formula  space group  case  functional  density of states within about 0.4 eV of the Fermi energy [states/eV per atom]
ZnRh4Hf2Sc  R-3m, #166  -  r2SCAN meta-GGA  0.520
RhIr2W  Amm2, #38  -  r²SCAN+D3(BJ)-ATM  0.591
NbTi2Si2C5  P3m1  -  r2SCAN meta-GGA  0.308
Zn4AuRh3  Pmmm, #47  Ni on the Zn site (Ni_Zn) (next to 4 Au and 4 Rh), substitution level 1/16  HISS  0.253
InAg3Mg4  P4/mmm, #123  neutral missing Ag atom (v_Ag) (site 2 of 3), 64-atom simulation cell  r²SCAN+SOC  0.263
TiZrSe4  P2/m, #10  -  TM  0.231
Zn3Al2Sn3N8  Pm  neutral Zn interstitial, 32-atom cell  mBEEF  0.042
Ga3NiSc3Si2  P31m, #157  neutral missing Si atom (v_Si), 27-atom simulation cell  r2SCAN meta-GGA  0.410